Simulation summary

| Crystal | Space group | Case | Theory | Remark | Surface formation energy [J/m2] |
|---|---|---|---|---|---|
| CrB-type YGe (110) | #63 | 7.9 Å thick layer | HSE12s+SOC | doubtful: it includes the strain energy of another functional's geometry | 1.64 |
| MgNbPt<sub>2</sub> (110) | #123 | 8.1 Å thick layer | r²SCAN+SOC | doubtful: it includes the strain energy of another functional's geometry | 2.08 |
| monoclinic GeO2 | P21/c | (001) surface, 9.6 Å film | rigid-ion Morse (force field) | - | 2.03 |
| Ga<sub>4</sub>Al<sub>2</sub>AsSb<sub>5</sub> (100) | #5 | 12.8 Å thick layer | r²SCAN+D3(BJ)-ATM | doubtful: it includes the strain energy of another functional's geometry | 0.72 |
| MnFe<sub>8</sub> (110) | #139 | 11.8 Å thick layer | GGA-PBEsol | - | 2.95 |
| ruthenium trioxide (11-20) | #182 | 9.4 Å thick layer | MACE-MPA-0 (machine-learned potential) | - | 0.00 |
| CaAg2SnS4 | I-42m | (100) surface, 6.1 Å film | r²SCAN+D3(BJ)-ATM | doubtful: it includes the strain energy of another functional's geometry | 0.78 |
| Sc<sub>2</sub>Zr<sub>3</sub>N<sub>4</sub> (10-10) | #164 | 11.1 Å thick layer | r2SCAN meta-GGA | - | 2.60 |
| InAl<sub>4</sub>As<sub>4</sub>Sb (11-20) | #160 | 8.3 Å thick layer | r2SCAN meta-GGA | - | 0.68 |
| Ti<sub>3</sub>Cu<sub>2</sub>Al<sub>4</sub> (110) | #12 | 11.2 Å thick layer | r²SCAN+rVV10 | - | 2.27 |
| IrBiSe (001) | #14 | 9.5 Å thick layer | r2SCAN meta-GGA | - | 0.70 |
| AgCuAl2Se4 | I-42m | (100) surface, 14.0 Å film | HSE06 hybrid DFT | - | 0.90 |
| PdCu4 | C2/m | (010) surface, 5.5 Å film | MEAM (force field) | - | 1.51 |
| SrInN (100) | #129 | 5.8 Å thick layer | r2SCAN meta-GGA | - | 0.95 |
| Ag<sub>5</sub>Cu (010) | #8 | 5.6 Å thick layer | MEAM (force field) | - | 0.93 |
| V<sub>7</sub>Si (100) | #139 | 6.3 Å thick layer | r2SCAN meta-GGA | - | 2.66 |